crystal & system & theory & remark & result \\
\hline
wet-etch step in which HF and H3O⁺ in water jointly break the Y-O bond of the Y2O3 cluster model Y(OH)2(H2O)-OY(OH)2(H2O) & pathway with the new ligand coordinating to the metal first, 3 additional explicit waters, preformed etchant complex at 1 mol/L & ωB97M-V/C-PCM//B3LYP-D4 & this method missed its lab check; includes the metal's uptake of water; the metal may hold too few waters; forms with a further bridge, which can be much lower, were left out & complexation free energy at 25 °C (reactant complex minus separated reactants) -250.3 kJ mol⁻¹; Gibbs free energy change at 25 °C from the separated reactants to transition state 1 (Y-F bond-forming step) -239.1 kJ mol⁻¹; relative free energy of the pre-cleavage intermediate carrying a new non-aqua ligand on the metal (25 °C, sum of isolated reactants set to zero) -289.6 kJ mol⁻¹; Gibbs free energy of TS2 (Y–O bond cleavage) relative to the separated reactants at 25 °C -234.3 kJ mol⁻¹; free energy of the product complex with respect to the isolated reactants at 25 °C -256.6 kJ mol⁻¹ \\
the aqueous cleavage of the Si-O bond of Si(NH2)(OH)2-OSiH3 (a cluster model of silicon oxynitride) by OH⁻ with N(CH3)4⁺ & 3 further explicit waters, etchant at 1 mol/L, its parts already together, associative path & LC-ωPBE-D3(BJ)/SMD//B3LYP-D4 & this method missed its lab check & complexation free energy at 25 °C (reactant complex minus separated reactants) -12.1 kJ mol⁻¹; Gibbs free energy change at 25 °C from the separated reactants to transition state 1 (Si-O bond-forming step) 42.1 kJ mol⁻¹; Gibbs free energy at 25 °C of adduct intermediate Int1 referenced to the infinitely separated reactants 7.2 kJ mol⁻¹; Gibbs energy ΔG of transition state 2 (transfer of hydrogen) relative to the infinitely separated reactants at 25 °C 19.5 kJ mol⁻¹; Gibbs energy ΔG of the 2nd intermediate (addition complex) relative to the infinitely separated reactants at 25 °C -1.2 kJ mol⁻¹; relative Gibbs energy of intermediate 3 (adduct, 25 °C, separated reactants = 0) -11.6 kJ mol⁻¹ \\
Si-C bond cleavage of the Si(OH)3-C6H5 cluster by molecular HF in aqueous solution (pristine or plasma-exposed low-k film model) & reactants plus 3 explicit H2O, etchant conc. 1 M, direct non-adduct route & PBE0-D3(BJ)/SMD//B3LYP-D4 & this method missed its lab check & complexation free energy at 25 °C (reactant complex minus separated reactants) 6.6 kJ mol⁻¹; Gibbs free energy of the first transition state (H transfer) relative to the separated reactants at 25 °C 115.3 kJ mol⁻¹; Gibbs energy of the uncleaved intermediate referenced to infinitely separated reactants at 25 °C 95.5 kJ mol⁻¹; Gibbs energy of the second transition state relative to the separated reactants (Si-F forms and Si-C breaks, 25 °C) 124.7 kJ/mol; free energy of the product complex with respect to the isolated reactants at 25 °C -93.3 kJ mol⁻¹ \\
aqueous reaction of water with the HfO2 model cluster Hf(OH)3-OHf(OH)3 that breaks the Hf–O bond & 1 extra explicit H2O, pure water, hydrolysis & r2SCAN-D4/SMD//B3LYP-D4 & this method missed its lab check; includes the metal's uptake of water; the metal may hold too few waters; forms with a further bridge, which can be much lower, were left out & complexation free energy at 25 °C (reactant complex minus separated reactants) -36.7 kJ mol⁻¹; ΔG_TS relative to the free reactants for Hf–O bond scission at 25 °C 5.2 kJ mol⁻¹; free energy of the product complex with respect to the isolated reactants at 25 °C 2.7 kJ mol⁻¹ \\
the aqueous cleavage of the Ge-O bond of Ge(OH)3-OGe(OH)3 (a cluster model of GeO2) by OH⁻ & 1 further explicit water, etchant at 1 mol/L, associative path & LC-ωPBE-D3(BJ)/SMD//B3LYP-D4 & this method missed its lab check; with so few waters the separated reactants lie too high, so the etchant seems too reactive & complexation free energy at 25 °C (reactant complex minus separated reactants) -45.1 kJ mol⁻¹; ΔG‡(TS1) vs. separated reactants (Ge–O formation + H transfer, 25 °C) -24.0 kJ mol⁻¹; ΔG(INT) vs. separated reactants (adduct, 25 °C) -51.7 kJ mol⁻¹; Gibbs free energy of TS2 (Ge–O bond cleavage) relative to the separated reactants at 25 °C -15.7 kJ mol⁻¹; free energy of the product complex with respect to the isolated reactants at 25 °C -44.4 kJ mol⁻¹ \\
SiH3-SiH3 silicon cluster model with its Si-Si bond oxidized by H2O2 in aqueous solution & no additional explicit waters, 1 M etchant, concerted oxidation & ωB97M-V/C-PCM//B3LYP-D4 & this method missed its lab check & complexation free energy at 25 °C (reactant complex minus separated reactants) 27.5 kJ mol⁻¹; Gibbs energy of the transition state relative to the separated reactants (2 Si-O bonds form, Si-Si breaks and O-O breaks, 25 °C) 170.6 kJ mol⁻¹; free energy of the product complex with respect to the isolated reactants at 25 °C -491.2 kJ mol⁻¹ \\
aqueous silicon–hydrogen bond oxidation in the SiH(SiH3)2–H cluster model of Si with H2O2 as the oxidizer & extra explicit H2O: 4, etchant: 1 mol/L, reaction type: multistep oxidation & ωB97M-V/C-PCM//B3LYP-D4 & this method missed its lab check & complexation free energy at 25 °C (reactant complex minus separated reactants) 33.5 kJ mol⁻¹; ΔG(INT) vs. separated reactants (adduct, 25 °C) 116.6 kJ mol⁻¹; Gibbs free energy change from the free reactants to the second transition state (H–O bond forms as the Si–H and O–O bonds break) at 25 °C 146.3 kJ mol⁻¹; free energy of the product complex with respect to the isolated reactants at 25 °C -380.8 kJ mol⁻¹ \\
oxidation of In(OH)2(H2O)-AsH2 (cluster representation of InAs) at its In–As bond by the aqueous H2O2/H3O⁺ system & 3 extra waters included explicitly, relative to the preassociated etchant at 1 M, multistep oxidation path & ωB97M-V/C-PCM//B3LYP-D4 & this method missed its lab check; includes the metal's uptake of water; the metal may hold too few waters & complexation free energy at 25 °C (reactant complex minus separated reactants) -82.7 kJ mol⁻¹; ΔG_INT1 vs. separate reactants (oxidant split, bond unbroken, no new ligand other than H2O on the metal, 25 °C) -333.8 kJ mol⁻¹; Gibbs free energy of TS2 (In–O bond formation) relative to the separated reactants at 25 °C -311.7 kJ mol⁻¹; Gibbs energy of the second intermediate relative to the separated reactants (with the bond whole and a new group other than water on the metal after the oxidant has split, 25 °C) -334.8 kJ/mol \\
Si-N cleavage reaction in silicon nitride wet etching by aqueous H2PO4⁻ (model cluster Si(NHSiH3)(NH2)2-NH2) & extra explicit waters: 3, etchant: 1 M, mechanism: associative & r2SCAN-D4/SMD//B3LYP-D4 & this method missed its lab check & complexation free energy at 25 °C (reactant complex minus separated reactants) 2.6 kJ mol⁻¹; Gibbs free energy change at 25 °C from the separated reactants to transition state 1 (Si-O bond-forming step) 25.1 kJ mol⁻¹; ΔG(INT) vs. separated reactants (adduct, 25 °C) -25.6 kJ mol⁻¹; Gibbs free energy of TS2 (Si–N bond cleavage) relative to the separated reactants at 25 °C -17.7 kJ mol⁻¹; free energy of the product complex with respect to the isolated reactants at 25 °C -63.1 kJ mol⁻¹ \\
oxalic-acid wet-etch step cleaving the Zr-O bond of Zr(OH)3-OZr(OH)3, a cluster representing ZrO2, in water & with 3 extra explicit water molecules and 1 M etchant, route where the new group first attaches to the metal & r2SCAN-D4/SMD//B3LYP-D4 & this method missed its lab check; includes the metal's uptake of water; the metal may hold too few waters; forms with a further bridge, which can be much lower, were left out & complexation free energy at 25 °C (reactant complex minus separated reactants) -87.4 kJ mol⁻¹; free energy of intermediate 1 (bond not yet cleaved, new ligand other than water bound to the metal) at 25 °C with respect to the separated reactants -114.7 kJ mol⁻¹; Gibbs free energy of TS2 (Zr–O bond formation) relative to the separated reactants at 25 °C -107.0 kJ mol⁻¹; Gibbs free energy of the second intermediate (bond intact, new non-water ligand on the metal) relative to the separated reactants at 25 °C -146.2 kJ mol⁻¹; ΔG(separated reactants → Zr-O cleavage TS3) at 25 °C -103.8 kJ mol⁻¹; free energy of the product complex with respect to the isolated reactants at 25 °C -141.2 kJ mol⁻¹ \\
Si(SiH3)(OH)2-SiH3 + ClO⁻ reaction in water (Si–Si bond oxidation, silicon cluster model) & oxidation in a single elementary step, 1 molar etchant, 3 more waters included explicitly & DLPNO-CCSD(T)/CBS//B3LYP-D4 plus ωB97M-V/SMD solvation & this method missed its lab check & complexation free energy at 25 °C (reactant complex minus separated reactants) 15.6 kJ mol⁻¹; Gibbs energy of the transition state relative to the separated reactants (2 Si-O bonds form, Si-Si breaks and O-Cl breaks, 25 °C) 44.5 kJ/mol; free energy of the product complex with respect to the isolated reactants at 25 °C -516.0 kJ mol⁻¹ \\
H3O⁺-assisted hydrolysis of Ge(OH)3–OGe(OH)3 (a cluster mimicking GeO2) at the Ge–O bond in water & extra explicit waters: 2, etchant: 1 M, mechanism: associative & ωB97M-V/SMD//B3LYP-D4 & this method missed its lab check; probably too high, as the hydronium must stay beside the bond & complexation free energy at 25 °C (reactant complex minus separated reactants) 15.9 kJ mol⁻¹; Gibbs free energy change at 25 °C from the separated reactants to transition state 1 (Ge-O bond-forming step) 38.3 kJ mol⁻¹; Gibbs free energy at 25 °C of adduct intermediate Int1 referenced to the infinitely separated reactants 36.3 kJ mol⁻¹; Gibbs energy ΔG of the 2nd intermediate (addition complex) relative to the infinitely separated reactants at 25 °C 40.4 kJ mol⁻¹; free energy of the product complex with respect to the isolated reactants at 25 °C 22.9 kJ mol⁻¹ \\
aqueous-phase reaction Ga(OH)F(H2O)-NHGa(OH)2(H2O) + H2O2 breaking the Ga-N bond but not the O-O bond of H2O2 (cluster model of GaN) & with 3 extra explicit water molecules and 1 M etchant, route where the new group first attaches to the metal & ωB97M-V/C-PCM//B3LYP-D4 & this method missed its lab check; includes the metal's uptake of water; the metal may hold too few waters; forms with a further bridge, which can be much lower, were left out & complexation free energy at 25 °C (reactant complex minus separated reactants) -11.6 kJ mol⁻¹; ΔG‡(TS1) vs. separated reactants (Ga–O formation + H transfer, 25 °C) 30.6 kJ mol⁻¹; relative free energy of the pre-cleavage intermediate carrying a new non-aqua ligand on the metal (25 °C, sum of isolated reactants set to zero) -0.9 kJ mol⁻¹; Gibbs free energy of TS2 (Ga–N bond cleavage) relative to the separated reactants at 25 °C 53.8 kJ mol⁻¹; free energy of the product complex with respect to the isolated reactants at 25 °C -13.9 kJ mol⁻¹ \\
F⁻ attack on B(OH)2–OSi(OH)3 with B–O bond rupture in water (molecular model of borosilicate glass) & extra explicit waters: 4, etchant: 1 M, mechanism: associative & ωB97M-V/C-PCM//B3LYP-D4 & this method missed its lab check & complexation free energy at 25 °C (reactant complex minus separated reactants) 0.4 kJ mol⁻¹; Gibbs free energy change at 25 °C from the separated reactants to transition state 1 (B-F bond-forming step) 17.3 kJ mol⁻¹; ΔG(INT) vs. separated reactants (adduct, 25 °C) -16.3 kJ mol⁻¹; Gibbs free energy of TS2 (B–O bond cleavage) relative to the separated reactants at 25 °C 45.7 kJ mol⁻¹; free energy of the product complex with respect to the isolated reactants at 25 °C -6.6 kJ mol⁻¹ \\
oxidation of the Si-Si bond in the silicon cluster model SiH(SiH3)F-SiH3 by aqueous H2O2/NH3 & 3 extra waters included explicitly, relative to the preassociated etchant at 1 M, multistep oxidation path & r2SCAN-D4/SMD//B3LYP-D4 & this method missed its lab check & complexation free energy at 25 °C (reactant complex minus separated reactants) 19.0 kJ mol⁻¹; ΔG(INT) vs. separated reactants (adduct, 25 °C) 0.1 kJ mol⁻¹; G(TS2) − G(separated reactants) at 25 °C (TS2: Si–O formation, Si–Si and O–O cleavage, 2 H transfers) -3.6 kJ mol⁻¹; free energy of the product complex with respect to the isolated reactants at 25 °C -508.1 kJ mol⁻¹ \\
aqueous cleavage of the Si-C bond of Si(OH)2-CH2 in the ring Si(OH)2CH2(SiH2CH2)2 (a cluster model of SiC or SiCO) by HF & extra explicit waters: 3, etchant: 1 M, mechanism: associative & PBE0-D3(BJ)/SMD//B3LYP-D4 & this method missed its lab check & complexation free energy at 25 °C (reactant complex minus separated reactants) 16.8 kJ mol⁻¹; G(TS1) − ΣG(isolated reactants) at 25 °C (Si–F bond formation and 2 H transfers) 94.0 kJ mol⁻¹; ΔG(INT) vs. separated reactants (adduct, 25 °C) 78.0 kJ mol⁻¹; G(TS2) − ΣG(isolated reactants) for Si–C breaking with 2 H transfers at 25 °C 166.4 kJ mol⁻¹; free energy of the product complex with respect to the isolated reactants at 25 °C -73.3 kJ mol⁻¹ \\
breaking of the Si-O bond in a cluster model of SiO2, Si(OH)F2-OSiH3, on reaction with HF in the aqueous phase & extra explicit waters: 2, etchant: 1 M, mechanism: associative & ωB97M-V/C-PCM//B3LYP-D4 & this method missed its lab check & complexation free energy at 25 °C (reactant complex minus separated reactants) 22.4 kJ mol⁻¹; ΔG‡(TS1) vs. separated reactants (Si–F formation + H transfer, 25 °C) 47.9 kJ mol⁻¹; Gibbs free energy at 25 °C of adduct intermediate Int1 referenced to the infinitely separated reactants 33.4 kJ mol⁻¹; Gibbs energy ΔG of the 2nd intermediate (addition complex) relative to the infinitely separated reactants at 25 °C 32.4 kJ mol⁻¹; ΔG(separated reactants → Si-O cleavage TS3) at 25 °C 37.1 kJ mol⁻¹; free energy of the product complex with respect to the isolated reactants at 25 °C 35.9 kJ mol⁻¹ \\
the aqueous cleavage of the Si-N bond of Si(NH2)2(OH)-N(SiH3)2 (a cluster model of silicon nitride) by HO2⁻ (keeping its O-O bond) & 3 further explicit waters, etchant at 1 mol/L, associative path & ωB97M-V/C-PCM//B3LYP-D4 & this method missed its lab check & complexation free energy at 25 °C (reactant complex minus separated reactants) 0.5 kJ mol⁻¹; Gibbs free energy change at 25 °C from the separated reactants to transition state 1 (Si-O bond-forming step) 64.4 kJ mol⁻¹; Gibbs free energy at 25 °C of adduct intermediate Int1 referenced to the infinitely separated reactants 11.5 kJ mol⁻¹; Gibbs energy ΔG of the 2nd intermediate (addition complex) relative to the infinitely separated reactants at 25 °C 65.7 kJ mol⁻¹; ΔG(separated reactants → Si-N cleavage TS3) at 25 °C 65.9 kJ mol⁻¹; free energy of the product complex with respect to the isolated reactants at 25 °C -22.3 kJ mol⁻¹ \\
the aqueous cleavage of the Si-O bond of Si(CH3)F2-OSiH3 (a cluster model of a low-k organosilicate) by acid hydrolysis with H3O⁺ & 3 further explicit waters, etchant at 1 mol/L, associative path & ωB97M-V/SMD//B3LYP-D4 & this method missed its lab check; probably too high, as the hydronium must stay beside the bond & complexation free energy at 25 °C (reactant complex minus separated reactants) 39.3 kJ mol⁻¹; Gibbs free energy at 25 °C of adduct intermediate Int1 referenced to the infinitely separated reactants 82.8 kJ mol⁻¹; Gibbs energy ΔG of transition state 2 (transfer of hydrogen) relative to the infinitely separated reactants at 25 °C 97.3 kJ mol⁻¹; Gibbs energy ΔG of the 2nd intermediate (addition complex) relative to the infinitely separated reactants at 25 °C 87.1 kJ mol⁻¹; free energy of the product complex with respect to the isolated reactants at 25 °C 58.6 kJ mol⁻¹ \\
H3O⁺-assisted hydrolysis of SiH(GeH3)2–OH (a cluster mimicking SiGe) at the Si–O bond in water & extra explicit waters: 3, etchant: 1 M, mechanism: associative & r2SCAN-D4/SMD//B3LYP-D4 & this method missed its lab check; probably too high, as the hydronium must stay beside the bond & complexation free energy at 25 °C (reactant complex minus separated reactants) 25.4 kJ mol⁻¹; ΔG‡(TS1) vs. separated reactants (Si–O formation + H transfer, 25 °C) 55.7 kJ mol⁻¹; ΔG(INT) vs. separated reactants (adduct, 25 °C) 52.7 kJ mol⁻¹; G(TS2) − G(separated reactants) for Si–O bond breaking with H transfer at 25 °C 55.5 kJ mol⁻¹ \\
aqueous cleavage of the Si-Ge bond of SiH-Ge at a corner of a ten-atom cage cut from silicon and capped with H, as on a (111) face, with Si elsewhere (a cluster model of SiGe) by HF & extra explicit waters: 3, etchant: 1 M, mechanism: associative & PBE0-D3(BJ)/SMD//B3LYP-D4 & this method missed its lab check & complexation free energy at 25 °C (reactant complex minus separated reactants) 25.8 kJ mol⁻¹; ΔG‡(TS1) vs. separated reactants (Si–F formation + H transfer, 25 °C) 88.9 kJ mol⁻¹; Gibbs free energy at 25 °C of adduct intermediate Int1 referenced to the infinitely separated reactants 82.6 kJ mol⁻¹; G(INT2) − G(separated reactants) at 25 °C (bond broken, new group on the center) 90.3 kJ mol⁻¹; relative Gibbs energy of the third transition state (hydrogen transfer, 25 °C, separated reactants = 0) 92.6 kJ mol⁻¹; free energy of the product complex with respect to the isolated reactants at 25 °C 13.7 kJ mol⁻¹ \\
breaking of the Al-N bond in a cluster model of AlN, AlCl2(H2O)-NH2, on reaction with H3PO4 in the aqueous phase & with 3 extra explicit water molecules and 1 M etchant, route where the new group first attaches to the metal & ωB97M-V/SMD//B3LYP-D4 & this method missed its lab check; includes the metal's uptake of water; the metal may hold too few waters & complexation free energy at 25 °C (reactant complex minus separated reactants) -26.3 kJ mol⁻¹; Gibbs free energy change at 25 °C from the separated reactants to transition state 1 (Al-O bond-forming step) 15.8 kJ mol⁻¹; free energy of intermediate 1 (bond not yet cleaved, new ligand other than water bound to the metal) at 25 °C with respect to the separated reactants -1.9 kJ mol⁻¹; Gibbs free energy of TS2 (3 H transfers) relative to the separated reactants at 25 °C 0.7 kJ mol⁻¹; Gibbs free energy of the second intermediate (bond intact, new non-water ligand on the metal) relative to the separated reactants at 25 °C -48.6 kJ mol⁻¹; G_rel of the 3rd TS (Al–N bond scission with H transfer, T = 25 °C, zero at isolated reactants) 15.9 kJ mol⁻¹ \\
the aqueous cleavage of the Si-O bond of Si(OSiH3)F2-OSiH3 (a cluster model of SiO2) by H3PO4 & 1 further explicit water, etchant at 1 mol/L, associative path & LC-ωPBE-D3(BJ)/SMD//B3LYP-D4 & this method missed its lab check & complexation free energy at 25 °C (reactant complex minus separated reactants) 28.5 kJ mol⁻¹; Gibbs free energy change at 25 °C from the separated reactants to transition state 1 (Si-O bond-forming step) 38.4 kJ mol⁻¹; ΔG(INT) vs. separated reactants (adduct, 25 °C) 32.4 kJ mol⁻¹; G(TS2) − G(separated reactants) for Si–O bond breaking with H transfer at 25 °C 49.1 kJ mol⁻¹; free energy of the product complex with respect to the isolated reactants at 25 °C 35.5 kJ mol⁻¹ \\
the aqueous oxidation of the Si-Si bond of Si(OH)3-SiF3 (a cluster model of silicon) by peracetic acid & 3 further explicit waters, etchant at 1 mol/L, multistep oxidation & ωB97M-V/C-PCM//B3LYP-D4 & this method missed its lab check & complexation free energy at 25 °C (reactant complex minus separated reactants) 9.2 kJ mol⁻¹; ΔG‡(TS1) vs. separated reactants (Si–O formation + H transfer, 25 °C) 32.0 kJ mol⁻¹; Gibbs energy of the uncleaved intermediate referenced to infinitely separated reactants at 25 °C 17.5 kJ mol⁻¹; second transition-state free energy at 25 °C for silicon–oxygen bond formation with hydrogen transfer and cleavage of the Si–Si and O–O bonds, referenced to infinitely separated reactants 40.5 kJ mol⁻¹; free energy of the product complex with respect to the isolated reactants at 25 °C -571.8 kJ mol⁻¹ \\